Simulation summary

formula, symmetry, case, functional, remark, result
LuBiO4, I41/a, -, MVS, doubtful, hole conductivity effective mass (directional harmonic mean) 1.761 m₀
(110) Y8FeGa2 surface, C2/m, film 4.8 angstroms in thickness, r²SCAN+rVV10, -, computed band gap E_g 0.0 eV
Hf5Bi4, I4/m, "neutral Bi self-interstitial (Bi(i)), 27 atoms per supercell", rMS-RPBEl, -, density of states within about 0.4 eV of the Fermi energy 0.792 states/eV per atom
(100) BaGa3Al surface, I4mm, film 9.1 angstroms in thickness, hybrid DFT (HSE06), -, work function φ 3.5 eV
lithium hexahydridoplatinate(IV) (Li2PtH6), Fm-3m, "(111) slab, film 3.8 angstroms in thickness", WC, doubtful: it includes the strain energy of another functional's geometry, surface energy γ 0.2 J m-2
Sr3MgAg8, Cm, -, DFT (r2SCAN), -, density of states within about 0.4 eV of the Fermi energy 0.477 states/eV per atom
B3NPAs, Cm, "neutral B-on-As antisite (B(As)), 24 atoms per supercell", hybrid DFT (HSE06), -, density of states within about 0.4 eV of the Fermi energy 0.076 states/eV per atom
tribarium silicate (Ba3SiO5), I4/mcm, "Ge substituting for Si (Ge(Si)), 1 in every 8 substituted", RS-DDH, -, computed largest E_g near the Fermi energy 5.961 eV; computed E_LUMO − E_HOMO 5.961 eV
(11-20) ZnInAsSe surface, R3m, film 8.3 angstroms in thickness, DFT-PBEsol, -, computed smallest valence-to-conduction band gap at the same k-point 1.265 eV
full-Heusler Co2FeAl, -, "Li substituting for Fe (Li(Fe)), 1 in every 8 substituted", PET-OMat-S (machine-learned potential), -, ΔE_sub 0.7 eV
La2Cu2O5, Pbam, "Hf substituting for Cu (Hf(Cu)), 1 in every 8 substituted", AM05, -, density of states within about 0.4 eV of the Fermi energy 0.207 states/eV per atom
CaNbSi2O7, C2, -, DFT (r2SCAN), -, lattice constant a 6.797 Å; b 8.607 Å; c 4.631 Å